When the (010) surface plane of chromium zirconium tantalum carbide CrZrTaC$_3$ (Imm2) (4.5 Å thick film) is calculated with r2SCAN+rVV10, the net spin moment is 0.47 μB/atom. We ran BEEF-vdW on Na$_6$Ca$_3$Ge$_3$Se$_2$Br$_{16}$ (P1) (middle dopant–dopant configuration) and found that its calculated maximum gap around the Fermi energy is 1.685 eV and its calculated energy separation between the highest filled and lowest empty states is 1.685 eV. When a substitutional Ti impurity at the Hf site in hafnium germanide Hf$_2$Ge (I4/mcm) (1-in-16 replacement) is calculated with rev-vdW-DF2 (remark: doubtful: it includes the strain energy of another functional's geometry), the substitution energy is 0.31 eV. When the (001) surface plane of lanthanum diselenide (P2$_1$/c) (8.4 Å thick film) is calculated with DFT (r2SCAN), the nearest-neighbor distance averaged over all atoms is 2.737 Å, the film thickness measured between the outermost atomic centers is 6.754 Å and the min. internuclear distance is 2.443 Å. We ran DFT (r2SCAN) on a substitutional Hf impurity at the Cu site in wurtzite-stannite MgCu$_2$SiS$_4$ (1-in-8 replacement) (remark: doubtful) and found that its calculated maximum gap around the Fermi energy is 0.709 eV. In the lab, undoped MgCu2SiS4 (orthorhombic, Pmn21) shows a band gap of 3.2 eV. We ran r2SCAN+D3(BJ) on a substitutional Bi impurity at the Si site in InSiTe$_3$ (P$\bar{3}$1m) (8.33% Bi doping) (remark: doubtful) and found that its net spin magnetic moment per cell is 0.500 μ_B and its max. atomic spin moment m$_s$ is 0.094 μ_B. We ran DFT-PBEsol on intermetallic BaRh$_2$Zn (R3m) and found that its elastic modulus C$_{13}$ is 15.39 GPa, its elastic modulus C$_{33}$ is 112.6 GPa, its elastic modulus C$_{44}$ is 6.60 GPa and its ν (Hill average) is 0.347. We ran DFT (r2SCAN) on Ag substituting for Cd in CdHg3STe3 (Pmm2) (1 in 4) and found that its substitution energy is 1.42 eV. When Ge substituting for P (next to 3 Nb and 3 Ta) in Ta2Nb4As3P3 (C2) (1 in 9) is calculated with DFT (r2SCAN), the calculated energy separation between the highest filled and lowest empty states is 0.000 eV. We ran DFT (r2SCAN) on YSc4GaN6 (P2/m) and found that its lattice parameter a is 5.566 Å, its b is 3.208 Å and its unit-cell edge length c is 7.892 Å. When a neutral Mo vacancy (site 3 of 4) in molybdenum chromium nitride Mo$_5$Cr$_3$N$_8$ (Pmm2) (32-atom supercell) is calculated with PBEsol+DMFT, the max. long-lived d moment (PM state) is 0.395 μ_B and the largest instantaneous d-shell moment m$_{inst}$ is 1.932 μ_B. When neutral interstitial O in rubidium cadmium zinc oxide Rb$_2$CdZn$_2$O$_4$ (C2/m) (36-atom supercell, elemental reference states) is calculated with MACE-MPA-0 (machine-learned potential), the defect formation energy is 0.30 eV. When the sodium gold cobalt oxide NaAuCo$_2$O$_4$ (C2/m) is calculated with DFT (r2SCAN) (remark: doubtful), the directional harmonic mean hole mass ⟨1/m$_h$*⟩⁻¹ is 4.737 m_e. We ran DFT (r2SCAN) on a neutral Ti vacancy in intermetallic Ti$_2$RhPtGa$_2$ (P$\bar{6}$m2) (36-atom supercell) and found that its average outward breathing displacement of the defect's nearest neighbours is -0.039 Å and its maximum change in position of a host atom is 0.200 Å. We ran DFT (r2SCAN) on a substitutional Ga impurity at the Au site in intermetallic HfAuAg (P4/nmm) (1-in-8 replacement) and found that its substitution energy is 0.70 eV. When the (110) surface plane of yttrium zirconium antimonide Y$_2$ZrSb$_3$ (I4/mmm) (12.0 Å thick film) is calculated with DFT (r2SCAN), the nearest-neighbor distance averaged over all atoms is 2.952 Å, the film thickness measured between the outermost atomic centers is 9.564 Å and the min. internuclear distance is 2.789 Å. We ran hybrid DFT (HSE06) on a substitutional Hf impurity at the La site in lanthanum platinum arsenide LaPtAs (P$\bar{6}$m2) (1-in-12 replacement) (remark: doubtful: it includes the strain energy of another functional's geometry) and found that its substitution energy is 2.26 eV. When a substitutional Bi impurity at the Pb site in lanthanum lead titanium oxide La$_2$PbTiO$_6$ (R3) (1-in-4 replacement) is calculated with DFT (LDA), the net spin magnetic moment per cell is 0.998 μ_B and the max. atomic spin moment m$_s$ is 0.407 μ_B. We ran DFT (LDA) on the titanium copper silicide Ti$_4$CuSi$_4$ (C2/m) and found that its N(E) within ~0.2 eV of E$_F$ is 0.511 states/eV per atom. When Ca$_2$Pt$_2$SiGe (P2$_1$) is calculated with hybrid DFT (HSE06), the average volume per atom is 22.0 Å³/atom. When Na substituting for Hf in 1T-HfTe2 (P-3m1) (1 in 9) is calculated with HSE06+D3(BJ), the substitution energy is 2.99 eV. When the (11$\bar{2}$0) surface plane of intermetallic Co$_3$NiAl$_3$ (R3m) (4.0 Å thick film) is calculated with DFT (r2SCAN) (remark: doubtful), the surface energy γ is 1.70 J/m². We ran r2SCAN+SOC on intermetallic Ta$_3$Mo (Pmma) and found that its formation enthalpy is -0.11 eV/atom. When the (111) surface of Zr3Sn (Pm-3m) (12.7 Å film) is calculated with r2SCAN+SOC, the N(E) within ~0.2 eV of E$_F$ is 1.085 states/eV per atom. We ran HLE16 on In$_3$Al$_2$As$_4$Sb (Imm2) and found that its electron effective mass is 0.05 m_e. When intermetallic TiPd$_2$In (P6$_3$/mmc) is calculated with optPBE-vdW (remark: doubtful: it includes the strain energy of another functional's geometry), the formation enthalpy is -0.47 eV/atom. When a (11$\bar{2}$0)-cut slab of hafnium telluride HfTe (approximately 7 Å thick, with S on the outermost Te sites) is calculated with rev-vdW-DF2, the N(E) within ~0.2 eV of E$_F$ is 0.501 states/eV per atom. We ran HSE12 on the (0001) surface plane of bismuth sulphide (R$\bar{3}$c) (12.4 Å thick film) and found that its calculated smallest direct gap is 2.291 eV. Experimentally, Bi2S3 (Pnma) has a smallest direct gap of 1.7 eV (electrodeposited film). When Fe$_2$GeO$_5$ (Cmcm) is calculated with DFT (r2SCAN), the formation enthalpy is -1.63 eV/atom. We ran DFT (r2SCAN) on the (100) surface plane of indium aluminum nitride In$_2$AlN$_3$ (I$\bar{4}$m2) (5.1 Å thick film) and found that its calculated smallest direct gap is 0.770 eV. We ran HSE06+D3(BJ) on a sheet of TaMoTe4 (Pmn21) (2 layers) and found that its calculated band gap is 0.00 eV. We ran hybrid DFT (HSE06) on a neutral Ge vacancy (site 3 of 3) in palladium nickel germanide Pd$_2$Ni$_{12}$Ge$_7$ (P$\bar{6}$) (42-atom supercell) and found that its N(E) within ~0.4 eV of E$_F$ is 0.323 states/eV per atom.